First-principles data

[optB88-vdW//rev-vdW-DF2] Si2Cl6* → SiCl2SiCl3* + Cl* on the Ni-terminated (100) surface of δ-Ni2Si (b < a < c setting) with 1.9 PF3/nm² preadsorbed, lateral cell area: 1.05 nm² (remark: the same calculation in rev-vdW-DF2 missed its lab check on clean surfaces' barriers): Ea from the adsorbed reactant = 0.40 eV
[DFT-r2SCAN] amorphous Ga-Zn oxide (Ga:Zn = 5:1), O atom (bonded to 3 Ga; 3.25 Å from the defect) at an O vacancy (charge 0; the missing O was bonded to 3 Ga; nearest metals Ga at 1.5 Å, Ga at 1.6 Å, Ga at 2.3 Å, Ga at 3.4 Å and Ga at 3.4 Å) (remark: such values missed their lab check; a learned potential made the glass): C_Q(¹⁷O) = 5.10 MHz, quadrupolar asymmetry = 0.30
[HSE06 on r2SCAN geometries] R3m-phase InGaZnO4 doped on the Zn site at Nb/(Nb + Zn) = 25 at.% (3.1×10²¹ Nb atoms/cm³), gallium and zinc occupying different crystal layers, neutral dopant superlattice, r2SCAN cell parameters of the undoped host, SOC excluded (remark: not checked against measurements; unreliable, as the coarse k-mesh may polarize the carriers falsely): conduction band edge spin splitting (minority minus majority) = 0.094 eV
[r2SCAN-D4//ωB97X-D3(BJ)] reactant complex of the gas-phase protolysis TaH3Cp2 + CH3C(O)OH → TaH3(CH3C(O)O)Cp + CpH, spin-zero state (remark: not checked against measurements): enthalpy change from the free reactants at 298 K = -38.4 kJ mol⁻¹
[DLPNO-CCSD(T)/CBS//B3LYP-D4 plus ωB97M-V/SMD solvation] the aqueous cleavage of the Al-P bond of Al(OH)2(H2O)-PH2 (a cluster model of AlP) by acid hydrolysis with H3O⁺, 3 further explicit waters, etchant at 1 mol/L, hydrolysis (remark: this method missed its lab check; the metal has fewer neighbors than in many solids, so may react far more easily than its film; the metal may hold too few waters; ωB97M-V's barriers on metals are below measured ones): maximum Gibbs energy rise from the reactants or any minimum to a later transition state at 25 °C = 40.4 kJ mol⁻¹, lg(k/s⁻¹) per bond from Eyring theory at 25 °C and c(etchant) = 1 mol/L = 5.7
[PBEsol ΔSCF on r2SCAN+rVV10 geometries] hydroxylated anatase TiO2(001) surface (4.7 terminal OH/nm²), N atom (bonded to H and 2 C, and to Ti of the surface) of intact adsorbed HNMe2, coverage = 0.78/nm2 (remark: not checked against measurements; the real surface's full reconstruction is left out; at best metastable, as a reacted form is lower): N 1s BE shift relative to N bonded to H and 2 C in gaseous HNMe2 = 0.52 eV
[DFT (LDA)] m-Hf0.5Zr0.5O2 in P21/c with Se replacing anions on 6.25% of anion sites, fully relaxed Hf16Zr16O60Se4 supercell, one special quasi-random structure (remark: not checked against measurements): shortest pseudocubic lattice parameter = 5.156 Å, bpc (apc ≤ bpc ≤ cpc) = 5.196 Å, longest pseudocubic lattice parameter = 5.246 Å
[LAK on r2SCAN geometries] amorphous indium gallium oxide with an atomic In:Ga ratio of 1:1, In atom (neighbours O at 2.05, 2.08, 2.16, 2.26 and 2.35 Å; nearest metal In at 3.18 Å; 2.38 Å from the defect) at an O vacancy (charge +2; the missing O was bonded to 2 In and 1 Ga; nearest metals In at 2.3 Å, In at 2.4 Å, Ga at 3.3 Å, In at 3.4 Å and In at 3.6 Å) (remark: such values missed their lab check, which had only other elements; a learned potential made the glass; the sign means little, as η is near 1): QCC C_Q for In-115 = -245 MHz, quadrupolar asymmetry = 0.90
[rev-vdW-DF2] MoO2(acac)2 adsorbed on Mo(110) precovered with 1.7 acac per nm², 1.75 nm² cell, acac: acetylacetonate (remark: this method missed its lab check on clean surfaces; the search may have missed a lower arrangement of the layer): adsorption energy ΔE_ads (exothermic negative) = -5.44 eV
[HSE06 on r2SCAN+rVV10 geometries] 6-layer MoS2 stack with AbA CaC AbA BcB CaC AbA stacking, stacking notation starts at the bottom, capitals mark anions (remark: not checked against measurements): layer 5 character of the conduction-band minimum (bottom layer = 1) = 0.00 %, layer 6 character of the conduction-band minimum (bottom layer = 1) = 0.00 %
[ωB97M-V//ωB97X-D3(BJ)] vapor-phase conversion of WBr5 to W((CH3)3CNH)Br4 by protonolysis with (CH3)3CNH2 (byproduct HBr) (remark: this method missed its lab check on transition metals' reaction enthalpies; strong spin-orbit coupling is left out): molar reaction enthalpy ΔrH at T = 298 K = -25.3 kJ mol⁻¹, reaction Gibbs energy ΔrG at 100 °C and 1 bar = -15.2 kJ mol⁻¹, reaction Gibbs energy ΔrG at 200 °C and 1 bar = -12.1 kJ mol⁻¹, reaction Gibbs energy ΔrG at 300 °C and 1 bar = -9.0 kJ mol⁻¹, reaction Gibbs energy ΔrG at 400 °C and 1 bar = -6.0 kJ mol⁻¹
[DFT-PBEsol] Hf0.5Zr0.5O2:Mg (Pca2₁, 6.25% cation-site substitution, 3.12% of O sites vacant for charge balance), (001) thin film, in-plane biaxial strain 0%, one Hf15Zr15Mg2O62 quasirandom supercell, homogeneous ferroelectric switching with the path passing through the tetragonal polymorph (remark: the same calculation in r2SCAN+rVV10 missed its lab check; the tetragonal structure is distorted; real films switch at far lower fields): intrinsic Ec from the steepest slope of the path (forward) = 11.2 MV/cm, intrinsic switching field from the maximum slope of the energy path, backward = 8.5 MV/cm
[r2SCAN with HSE06 band edges] Al7BN8 (Cm, #8), substitutional Nb on the B site (Nb(B)), alloy with ordered site occupancies, growth conditions best suited to forming the defect, μ_Nb − μ_Nb(elemental) = -0.81 eV, μ_B − μ_B(elemental) = -0.9 eV (remark: the host itself is unstable; the chemical potentials are unsure; not converged with the cell's size; not checked against measurements): formation energy with the Fermi level at midgap = -0.17 eV
[r2SCAN+rVV10] freestanding single-vacancy graphene (one C removed) with one Ne atom on it, at the saddle point for passage through the sheet (remark: a lower path may be missing): guest harmonic frequency ω (highest mode, sheet held rigid) = 430 cm-1, guest harmonic frequency ω (mode 2 in descending order, sheet held rigid) = 387 cm-1, imaginary vibrational frequency along the pathway with the membrane atoms frozen = 264 cm-1
[DFT-r2SCAN] nickel monosilicide (NiSi) (Pnma, #62), C(i) migration, C at the maximum of the energy profile for [100] diffusion, with 2 Ni and 4 Si as neighbors: lower C vibrational frequency ħω normal to the jump path in a rigid host lattice = 79 meV, ħω of C (stiffer of two modes perpendicular to the path, fixed host) = 101 meV
[LAK on r2SCAN geometries] amorphous Ga-Zn oxide (Ga:Zn = 1:1), Zn atom (bonded to 4 O; 2.44 Å from the defect) at interstitial H (charge -1; as a hydroxyl; nearest metals Zn at 2.4 Å, Zn at 2.4 Å, Zn at 2.5 Å, Zn at 2.6 Å and Ga at 2.7 Å) (remark: such values missed their lab check; a learned potential made the glass; metals trap two of the electrons; includes a lasting rearrangement of the glass): ⁶⁷Zn quadrupole coupling constant (C_Q) = -17.0 MHz
[HSE06 on r2SCAN geometries] amorphous In-Ga-Zn oxide (In:Ga:Zn = 3:2:1), Zn atom (bonded to 4 O; 3.80 Å from the defect) at an O vacancy holding two H (charge +2; as one H on metal and a hydroxyl; the missing O was bonded to 1 In, 1 Ga and 1 Zn; nearest metals Zn at 1.9 Å, Ga at 1.9 Å, In at 2.3 Å, Ga at 3.3 Å and In at 3.7 Å) (remark: such values missed their lab check; a learned potential made the glass): ⁶⁷Zn quadrupole coupling constant (C_Q) = -19.2 MHz
[HSE06 on r2SCAN geometries] Si3Ge (P-4m2) with Te on 3.12% of the Ge sites (3.8×10²⁰ cm⁻³), ordered alloy, periodic array of neutral dopants, at the undoped r2SCAN lattice, no spin-orbit coupling (remark: not checked against measurements; the sampled k-points may miss some valleys): EF − EC = 0.535 eV
[DFT-r2SCAN] amorphous oxide with a metal composition of In:Ga:Zn = 1:3:6, O atom (bonded to 2 Ga and 2 Zn; 3.25 Å from the defect) at an O vacancy (charge +2; the missing O was bonded to 4 Zn; nearest metals Zn at 2.1 Å, Zn at 2.6 Å, Zn at 2.8 Å, Zn at 2.9 Å and Ga at 3.5 Å) (remark: not checked against measurements; a learned potential made the glass; without the cell's charged background, about 0.2 eV higher per unit of positive charge; with the core hole its sign may differ): initial-state ΔBE(O 1s) vs. the O mean in the defect-free film = 0.57 eV, O 1s BE shift (initial state only, same atom, defective minus pristine) = 0.21 eV
[DFT-r2SCAN] amorphous Ga-Zn oxide (Ga:Zn = 2:1), O atom (bonded to 2 Ga and 1 Zn; 3.08 Å from the defect) at an O vacancy (charge 0; the missing O was bonded to 3 Ga; nearest metals Ga at 1.4 Å, Ga at 1.9 Å, Ga at 2.7 Å, Zn at 3.2 Å and Ga at 3.5 Å) (remark: not checked against measurements; a learned potential made the glass; with the core hole its sign may differ): initial-state ΔBE(O 1s) vs. the O mean in the defect-free film = -0.40 eV, O 1s BE shift (initial state only, same atom, defective minus pristine) = -0.50 eV
[PBEsol ΔSCF on r2SCAN geometries] aluminium nitride (AlN), N self-interstitial paired with substitutional Hf on the Al site (N(i)–Hf(Al)), charge 0, atom: N with 1 N at 1.49 Å, 2 Al at 1.78 to 1.90 Å and 1 Hf at 2.06 Å, part of the defect (remark: such values missed their lab check): N 1s core-electron binding energy shift (ΔCEBE) relative to the pristine lattice = 0.25 eV
[r2SCAN+rVV10] wurtzite ZnO with Li on 16.7% of the cation sites and Ga on 16.7% of the cation sites, stress-free, one quasi-random Zn32Li8Ga8O48 cell, uniform polarization reversal through the layered hexagonal structure (remark: this method missed its lab check; real films switch at far lower fields): intrinsic Ec from the steepest slope of the path (forward) = 13.1 MV/cm, intrinsic switching field from the maximum slope of the energy path, backward = 13.7 MV/cm
[DFT-r2SCAN] rhombohedral lanthanum aluminium oxide (R-3c, #167), substitutional Mg on the Al site paired with substitutional Ca on the La site (Mg(Al)–Ca(La)), charge 0, atom: Ca with 10 O at 2.32 to 2.93 Å, part of the defect: ground-state q_Bader(Ca) = 1.60 e
[DFT-r2SCAN] titanium monosilicide (TiSi) (Pnma, #62), P in an interstitial position (P(i)), energetically preferred site, P with 4 Ti and 4 Si neighbors (remark: rough, from a coarse k-mesh): relaxation volume = 16.7 Å^3
[rev-vdW-DF2] a bilayer of GaSe-type In2SSe (S-In-In-Se from the bottom) in AbbA AccA stacking, sites lettered from the bottom, anions in capitals (remark: not checked against measurements; sensitive to the choice of valence shells): energy referenced to the AbbA BaaB stacking configuration = 82.02 meV per unit cell, interlayer spacing d (between the facing atomic planes) = 3.717 Å
[DFT-r2SCAN] O-vacancy center near the interface of a nitrided SiO2 gate dielectric on polar-oriented 4H-SiC, 0.6 Å into the amorphous SiO2 from interface 2, the C face, (000-1), of 4H-SiC against nitrided SiO2, total charge +1, reaction: among the atoms of Si-H-C, a step that breaks C-H and forms C-Si and O-H (remark: one path at one site in one model; a more direct path may be much lower; the products have a lower arrangement; not checked against measurements): reverse reaction barrier = 1.87 eV
[DD-PBE0 on HSE06 geometries] zinc-blende InP (F-43m), B on In's site next to interstitial H, charge 0, spin 1/2, about C3v symmetry, nucleus: P with 1 H at 1.94 Å and 3 In at 2.54 Å, with the most spin (remark: this charge is never the stable one): Voronoi spin population of the atom = 0.504 electrons
[DFT-r2SCAN] amorphous oxide with a metal composition of In:Ga:Zn = 5:1:6, O atom (bonded to 1 In and 3 Zn; 3.04 Å from the defect) at an O vacancy (charge +2; the missing O was bonded to 4 Zn; nearest metals Zn at 2.5 Å, Zn at 2.6 Å, Zn at 2.6 Å, Zn at 2.9 Å and Zn at 3.0 Å) (remark: such values missed their lab check; a learned potential made the glass): C_Q(¹⁷O) = -2.12 MHz, quadrupolar asymmetry = 0.80
[DFT-r2SCAN] amorphous In-Zn oxide (In:Zn = 1:3), Zn atom (neighbours O at 1.91, 1.99 and 2.07 Å; H at 1.62 Å; nearest metal Zn at 2.74 Å; 1.62 Å from the defect) at interstitial H (charge -1; as H on metal; nearest metals Zn at 1.6 Å, Zn at 1.7 Å, Zn at 2.0 Å, Zn at 2.6 Å and Zn at 3.4 Å) (remark: such values missed their lab check; a learned potential made the glass; usually not the lowest form at this charge; the sign means little, as η is near 1): ⁶⁷Zn quadrupole coupling constant (C_Q) = -19.2 MHz, quadrupolar asymmetry = 0.97
[r2SCAN molecular dynamics] bare Ru(0001) surface, one impact of a neutral 25 eV Ar atom, normally incident, aimed 0.77 Å from a top-layer Ru atom and 1.30 Å from one 2.0 Å deep, substrate temperature 0 K, depths relative to the highest substrate atom, negative above it (remark: one trajectory, not a mean): instantaneous slab kinetic energy (t = 147.8 fs) = 4.52 eV, instantaneous slab kinetic energy (t = 273.8 fs) = 5.00 eV
[transition-state theory with Eckart tunneling on CCSD(T)//ωB97X-D3(BJ)] gas-phase formation of SiBr(CH3)3 and CH4 from Si(CH3)4 and HBr by protonolysis (remark: the same calculation in ωB97M-V missed its lab check on rates; its basis overbinds saddles with such heavy atoms, so the barrier is probably too low): decadic logarithm of the reaction rate constant in cm³ per molecule per second at 100 °C in the high-pressure limit = -33.8, decadic logarithm of the reaction rate constant in cm³ per molecule per second at 200 °C in the high-pressure limit = -29.3, decadic logarithm of the reaction rate constant in cm³ per molecule per second at 300 °C in the high-pressure limit = -26.4, decadic logarithm of the reaction rate constant in cm³ per molecule per second at 400 °C in the high-pressure limit = -24.3
[PBEsol ΔSCF on HSE06 geometries] orthorhombic Hf0.5Zr0.5O2(100) on amorphous SiO2, Zr atom (bonded to 7 O at 2.10 to 2.35 Å; 3.8 Å from the defect's centre; 1.3 Å into the orthorhombic Hf0.5Zr0.5O2 from the interface) at an O vacancy with added N (charge +5; 1.4 Å into the amorphous SiO2 from the interface) in a stack (remark: atoms' shifts narrowly missed their lab check; one small model of the interface; the alloy is an ordered stand-in; includes a wider rearrangement of the stack; atoms move off their sites; a final state kept from drawing electrons into an empty level): Zr 3d core-level shift vs. the average line in pristine orthorhombic Hf0.5Zr0.5O2 = 1.30 eV, Zr 3d shift, initial-state part, relative to the mean line inside the defect-free orthorhombic Hf0.5Zr0.5O2 = 1.31 eV, final-state binding-energy shift ΔE_final of Zr 3d w.r.t. the interior average of defect-free o-phase Hf0.5Zr0.5O2 = -0.01 eV